DFT results

Within r2SCAN, BePb3S4 (P-43m) (on the lattice of BeCd3S4) is found to have a mean density of states in a window of roughly ±0.2 eV centred on E_F of 0.201 states/eV per atom.
Within vdW-DF2, Sc2FeZn4Ge2 (I4/mmm) is found to have a mean density of states in a window of roughly ±0.2 eV centred on E_F of 0.380 states/eV per atom, a spin polarization near the Fermi level of -13.49 % and a max. atomic spin moment m_s of 2.312 μ_B.
MoPt4 (I4/m) (-1.2% biaxial strain in the (001) plane) was studied in PBEsol, where its mean density of states in a window of roughly ±0.2 eV centred on E_F equals 0.898 states/eV per atom, its ΔE vs. the undeformed cell equals 5.732 meV atom⁻¹ and its average of the two in-plane principal stresses (tension taken as positive) equals -5.171 GPa.
Within r2SCAN, Y2CuGe6 (Amm2) (under uniaxial strain of +2% in the [010] direction, other dimensions fixed) is found to have a mean density of states in a window of roughly ±0.2 eV centred on E_F of 0.233 states/eV per atom, a ΔE vs. the undeformed cell of 3.407 meV atom⁻¹ and a stress along the uniaxial loading direction (positive for tension) of 2.991 GPa.
Pd2Si (P-62m) (-0.75% [11-20] uniaxial strain) was studied in r2SCAN, where its mean density of states in a window of roughly ±0.2 eV centred on E_F equals 0.203 states/eV per atom, its ΔE vs. the undeformed cell equals 0.214 meV atom⁻¹ and its stress along the uniaxial loading direction (positive for tension) equals -0.739 GPa.
Within rSCAN, CuAl6 (C2/m) is found to have a mean density of states in a window of roughly ±0.2 eV centred on E_F of 0.323 states/eV per atom.
ScPtAu2 (P4/mmm) was studied in AM05, where its mean density of states in a window of roughly ±0.2 eV centred on E_F equals 0.787 states/eV per atom and its average band velocity magnitude at E_F equals 3.349 10⁵ m/s.
Within vdW-DF2, RuOCl2 (Immm) is found to have a mean density of states in a window of roughly ±0.2 eV centred on E_F of 0.280 states/eV per atom and an average band velocity magnitude at E_F of 6.450 10⁵ m/s.
Within PBEsol, CoPt5 (P4/mmm) is found to have a mean density of states in a window of roughly ±0.2 eV centred on E_F of 1.463 states/eV per atom, a spin polarization near the Fermi level of -7.81 %, a max. atomic spin moment m_s of 1.922 μ_B and a local orbital moment on the most magnetic species of 0.060 μ_B.
Within LDA, Heusler UNi2In (+3.6% isotropic strain within the (001) plane) is found to have a mean density of states in a window of roughly ±0.2 eV centred on E_F of 1.541 states/eV per atom, an average band velocity magnitude at E_F of 1.714 10⁵ m/s, a ΔE vs. the undeformed cell of 33.03 meV atom⁻¹ and an average of the two in-plane principal stresses (tension taken as positive) of 9.059 GPa.
Within PBEsol, Pd2Ge (I4/mmm) is found to have a mean density of states in a window of roughly ±0.2 eV centred on E_F of 0.303 states/eV per atom, an average band velocity magnitude at E_F of 8.972 10⁵ m/s, a G_Hill of 37.87 GPa, a VRH Young's modulus of 105.4 GPa, a ΔE relative to P-62m of 112.8 meV atom⁻¹ and a VRH Poisson's ratio of 0.391.
Experiment gives unstrained MnCo2Si (Heusler, Fm-3m) an ordered moment of 3.57 μB (for Mn). Within MS-PBEl, Heusler MnCo2Si (Fm-3m) (+1% isotropic strain within the (111) plane) is found to have a mean density of states in a window of roughly ±0.2 eV centred on E_F of 0.312 states/eV per atom, an average band velocity magnitude at E_F of 4.993 10⁵ m/s, a spin polarization near the Fermi level of 99.99 % and a max. atomic spin moment m_s of 3.060 μ_B.